Simulation summary

alpha-quartz SiO2 [P3221], N on O's site next to interstitial H, charge -1, spin 1/2, about C1 symmetry, nucleus: O with 2 Si at 1.60 to 1.68 Å, 2.73 Å from the atom with the most spin | r²SCAN on HSE06 geometries (remark: this charge is never the stable one; in a test radical the isotropic part was over 25% off the all-electron value) | isotropic ¹⁷O hyperfine coupling a -124 MHz | axial ¹⁷O hyperfine coupling b (A∥ = a + 2b) -12.3 MHz
monoclinic ZrO2 [P21/c], interstitial O, charge +1, spin 1/2, about C1 symmetry, nucleus: O with 3 Zr at 2.07 to 2.15 Å and 1 O at 2.24 Å, 2.24 Å from the atom with the most spin | r²SCAN on HSE06 geometries (remark: this charge is never the stable one; in a test radical the isotropic part was over 25% off the all-electron value) | isotropic ¹⁷O hyperfine coupling a -34.9 MHz | axial ¹⁷O hyperfine coupling b (A∥ = a + 2b) -29.8 MHz
HfZrO4 [Pc], Al on Hf's site next to a vacancy of O, polar orthorhombic phase, Hf and Zr in alternate (001) planes, charge 0, spin 1/2, on the O site with 2 Hf and 2 Zr at a mean 2.19 Å, about C1 symmetry, nucleus: O with 2 Zr at 2.04 to 2.12 Å and 1 Hf at 2.14 Å, 5.13 Å from the atom with the most spin | HSE06 | isotropic ¹⁷O hyperfine coupling a -9.40 MHz | axial ¹⁷O hyperfine coupling b (A∥ = a + 2b) -1.73 MHz | quadrupole coupling eQVzz/h of ¹⁷O 1.94 MHz | field-gradient asymmetry η 0.37 | net spin on the atom (in its Voronoi cell) 0.012 electrons | net s spin on the atom (in its PAW sphere) 0.001 electrons
monoclinic HfO2, Ta(i), charge +2, spin 1/2, about C1 symmetry, nucleus: O with 4 Hf at 2.13 to 2.25 Å, 3.37 Å from the atom with the most spin | DD-PBE0 on HSE06 geometries | isotropic ¹⁷O hyperfine coupling a -10.8 MHz | axial ¹⁷O hyperfine coupling b (A∥ = a + 2b) -2.57 MHz | quadrupole coupling eQVzz/h of ¹⁷O -0.92 MHz | net spin on the atom (in its Voronoi cell) 0.036 electrons